Simulation summary

According to PBEsol, LaRe3Si2 (space group P6/mmm) (+1% biaxial strain in the (0001) plane) has a perpendicular strain ε_⊥ along the (0001) normal of -0.829 %.
According to rVV10, SnPtSe4 (space group P-3m1) (-0.75% biaxial strain in the (0001) plane) has a perpendicular strain ε_⊥ along the (0001) normal of 1.197 %.
At the PBEsol level, Mo2Co2NiSi4 (space group P3m1) (+3% biaxial strain in the (0001) plane) shows a perpendicular strain ε_⊥ along the (0001) normal of -3.289 %.
At the r2SCAN level, α-germanium(IV) nitride (+1% biaxial strain in the (0001) plane) shows a perpendicular strain ε_⊥ along the (0001) normal of -0.598 %.
According to PBEsol, MnN (space group P63mc) (-1% biaxial strain in the (0001) plane) has a perpendicular strain ε_⊥ along the (0001) normal of 1.099 %.
At the PBEsol level, TaNb4P5 (space group P-6m2) (+1% biaxial strain in the (0001) plane) shows a perpendicular strain ε_⊥ along the (0001) normal of -0.843 %.
According to PBE, AlBN2 (space group P3m1) (-2.4% biaxial strain in the (0001) plane) has a perpendicular strain ε_⊥ along the (0001) normal of 0.804 %.
At the PBE+D3(BJ) level, TiAsCl (space group P3m1) (+2% biaxial strain in the (0001) plane) shows a perpendicular strain ε_⊥ along the (0001) normal of -0.893 %.
According to PBEsol, WMoRu6 (space group P-6m2) (+3% biaxial strain in the (0001) plane) has a perpendicular strain ε_⊥ along the (0001) normal of -1.996 %.
According to rev-vdW-DF2, W3MoSSe7 (space group P3m1) (+1% biaxial strain in the (0001) plane) has a perpendicular strain ε_⊥ along the (0001) normal of -0.457 %.
At the PBE level, hexagonal nickel monosulfide (+2.4% biaxial strain in the (0001) plane) shows a perpendicular strain ε_⊥ along the (0001) normal of -2.001 %.
At the PBE+D3(BJ) level, Pt5SSe5Te4 (space group P3m1) (-3% biaxial strain in the (0001) plane) shows a perpendicular strain ε_⊥ along the (0001) normal of 4.818 %.
According to r2SCAN, W2NbCrN4 (space group P3m1) (+1% biaxial strain in the (0001) plane) has a perpendicular strain ε_⊥ along the (0001) normal of -0.504 %.
At the r2SCAN+D3(BJ) level, MoReS2Se2 (space group P-6m2) (-0.5% biaxial strain in the (0001) plane) shows a perpendicular strain ε_⊥ along the (0001) normal of 0.399 %.
At the PBEsol level, InGaNSb (space group P3m1) (-1% biaxial strain in the (0001) plane) shows a perpendicular strain ε_⊥ along the (0001) normal of 0.795 %.
According to PBE+D3(BJ), InGaSSe (space group P3m1) (+1.5% biaxial strain in the (0001) plane) has a perpendicular strain ε_⊥ along the (0001) normal of -0.880 %.